* hexagonal CrSi₂ (101̄0) surface, half a layer of Si termination above Si, from the bulk band edges: HSE06 electron affinity 3.29 eV
* zinc-blende CuCl (100) surface (F4̄3m, no. 216), half a layer of Cu termination above Cl, from the bulk band edges: r2SCAN electron affinity 3.79 eV
* Na2O2 (P-62m), (11-20) surface, ending in 2 Na over Na and 6 O, from the bulk band edges: r2SCAN electron affinity 0.16 eV
* MgZnSe₂ (100) surface (P4̄m2, no. 115), ZnSe termination above MgSe, from the bulk band edges: r²SCAN+rVV10 electron affinity 4.06 eV
* Bi₂MgO₄ (201̄) surface (C2/m, no. 12), Bi termination above O, from the bulk band edges: HSE06 electron affinity 2.53 eV
* K2Mg2Si2O7 (P-31m), (10-10) surface, ending in KMg over 2 O, from the bulk band edges: HSE06 electron affinity -1.76 eV
* Hf₃GeO₈ (100) surface (P4̄3m, no. 215), 2 O termination above 2 Hf, from the bulk band edges: r2SCAN electron affinity 3.22 eV
* Ba₃CaSb₂O₉ (100) surface (C2/c, no. 15), half a layer of O termination above half a layer of O and O, from the bulk band edges: HSE06 electron affinity 1.74 eV
* Cu2ZnSiTe2Se2 (C2), (110) surface, ending in half a plane of Zn over Te, from the bulk band edges: HSE06 electron affinity 3.53 eV
* MgPdO3 (R3c), (10-14) surface, ending in O over Mg, from the bulk band edges: r2SCAN electron affinity 4.94 eV
* Ga₄TiO₈ (201̄) surface (C2/m, no. 12), O termination above Ga, from the bulk band edges: r2SCAN electron affinity 6.02 eV
* RbSm₃F₁₀ (100) surface (Fm3̄m, no. 225), Sm termination above half a layer of Rb and 4 F, from the bulk band edges: r2SCAN (remark: 4f levels left out) electron affinity 0.41 eV
* HgZnTe₂ (010) surface (Pmc2₁, no. 26), Te termination above Zn, from the bulk band edges: r²SCAN+rVV10 electron affinity 4.62 eV
* YGaF₆ (100) surface (Fm3̄m, no. 225), F termination above YGaF₄, from the bulk band edges: HSE06 electron affinity 2.79 eV
* barite-type PbSO₄ (001) surface, O termination above O and Pb, from the bulk band edges: HSE06 electron affinity 2.81 eV
* CaSn₂O₄ (011) surface (Imma, no. 74), half a layer of Ca termination above Sn, from the bulk band edges: HSE06 electron affinity 1.25 eV
* KBaFeO3 (Cmce), (010) surface, ending in K over O, from the bulk band edges: HSE06 electron affinity -0.49 eV
* Eu₂GeB₂O₈ (100) surface (Pbcn, no. 60), O termination above B, from the bulk band edges: r2SCAN electron affinity 6.37 eV
* ZnGa₂SiAs₄ (101) surface (I4̄2m, no. 121), half a layer of Zn termination above As, from the bulk band edges: HSE06 electron affinity 3.41 eV
* InNb3O9 (P21), (10-2) surface, ending in 2 O over 2 O and O, from the bulk band edges: HSE06 electron affinity 4.44 eV
* MgSiAsP (001) surface (Cc, no. 9), half a layer of MgSi termination above AsP, from the bulk band edges: r2SCAN electron affinity 3.36 eV
* ZnTi(SO4)3 (R3c), (11-20) surface, ending in 3 O over O, S and S2O3, from the bulk band edges: r2SCAN electron affinity 6.95 eV
* VF₅ (100) surface (Pnma, no. 62), 2 F (out of VF₂) termination above half a layer of F, half a layer of F, V, V (out of VF₂), F, 3 F, 3 F, F, VF₂, V and 4 F, from the bulk band edges: HSE06 electron affinity 6.84 eV
* BiCu₃S₃ (010) surface (P2₁2₁2₁, no. 19), CuS termination above Cu, from the bulk band edges: r2SCAN electron affinity 4.24 eV
* MgZn₃Se₄ (110) surface (P4̄3m, no. 215), MgZnSe₂ termination above Zn₂Se₂, from the bulk band edges: HSE06 electron affinity 3.70 eV
* Sr₄Te₃Se (010) surface (P2/c, no. 13), Sr₂TeSe termination above Sr₂Te₂, from the bulk band edges: HSE06 electron affinity 2.25 eV
* Ba2SiTe4 (P21/m), (10-1) surface, ending in Ba over Te, from the bulk band edges: HSE06 electron affinity 2.59 eV
* Cu₂SO₄ (111) surface (Fddd, no. 70), Cu termination above O, from the bulk band edges: r²SCAN+rVV10 electron affinity 3.57 eV
* CaZn(CO3)2 (R-3), (10-14) surface, ending in O over O and C, from the bulk band edges: r2SCAN electron affinity 1.97 eV
* C18H30CdN4O6S2 (P-1), (110) surface, ending in H (out of C3H) over H, H (out of CNH), C (out of CH), H, half a plane of H, H (out of CH), CN (out of CNH), CH, 2 H, OH3, 3 C (out of C3H) and C, from the bulk band edges: HSE06 electron affinity 1.87 eV
* Ag₂MgF₈ (001) surface (P2₁/c, no. 14), F (out of AgF) termination above F, Ag (out of AgF), F, F, Mg, F, F, AgF, F, F, AgF and F, from the bulk band edges: r2SCAN electron affinity 8.21 eV
* CsCuBr₃ (011) surface (C222₁, no. 20), half a layer of Br termination above CuBr, from the bulk band edges: r²SCAN+rVV10 electron affinity 5.73 eV